First-principles data

With DFT (LDA), we obtain for β-tin (-1% equibiaxial strain in (110)) a lowest zone-centre optic mode frequency (negative when imaginary) of 44.15 cm^-1.

With PET-OMat-S (machine-learned potential), we obtain for LiBa2NS (P4/mmm) a modulus of rigidity (Hill average) of 27.17 GPa, a Hill-averaged Young's modulus of 67.68 GPa, an elastic constant C11 of 102.3 GPa, an elastic constant C12 of 34.91 GPa, an elastic constant C13 of 12.41 GPa and an elastic constant C33 of 82.29 GPa.